Calculated properties

When the (010) surface plane of Al₅PAs₃Sb (Cm) (film 6.1 angstroms in thickness) is calculated with PET-OMAD-S (machine-learned potential), the E_surf is 0.79 J/m^2.
We ran PET-OMat-S (machine-learned potential) on the (101̄1) surface plane of IrCo₆ (R3̄) (film 4.2 angstroms in thickness) and found that its E_surf is 2.56 J/m^2.
We ran PBEsol on the (110) surface plane of niobium mononitride (I4₁md) (film 5.1 angstroms in thickness) (remark: doubtful: it includes the strain energy of another functional's geometry) and found that its E_surf is 3.07 J/m^2.
We ran r²SCAN on the (100) surface of FeAs2 (Pnnm) (5.2 Å film) and found that its E_surf is 1.40 J/m^2.
We ran LDA on the (100) surface plane of PtNi₂ (I4/mmm) (film 4.0 angstroms in thickness) (remark: doubtful: the cell's symmetry or starting geometry may have kept it from a lower structure) and found that its E_surf is 2.65 J/m^2.
We ran PBE on the (10-10) surface of WN (P63mc) (7.5 Å film) (remark: doubtful: it includes the strain energy of another functional's geometry) and found that its E_surf is 1.32 J/m^2.
When the (010) surface plane of TiNbSi₂ (Immm) (film 6.8 angstroms in thickness) is calculated with SevenNet-l3i5 (machine-learned potential), the E_surf is 1.14 J/m^2.
We ran PET-OMat-S (machine-learned potential) on the (100) surface plane of Li₂Sr₂CTe (Pmn2₁) (film 8.2 angstroms in thickness) and found that its E_surf is 0.31 J/m^2.
We ran PBEsol on the (112̄0) surface plane of LaCuNCl (R3m) (film 8.0 angstroms in thickness) (remark: doubtful: it includes the strain energy of another functional's geometry) and found that its E_surf is 0.58 J/m^2.
We ran PBEsol on the (100) surface plane of NaAs (P2₁2₁2₁) (film 11.8 angstroms in thickness) and found that its E_surf is 0.54 J/m^2.
We ran PBEsol on the (001) surface plane of ordered Sc₀.₅In₀.₅N (I4₁/amd) (film 6.8 angstroms in thickness) and found that its E_surf is 1.10 J/m^2.
We ran PBE on the (112̄0) surface plane of ScTaC₂ (R3̄m) (film 6.3 angstroms in thickness) (remark: doubtful: it includes the strain energy of another functional's geometry) and found that its E_surf is 3.05 J/m^2.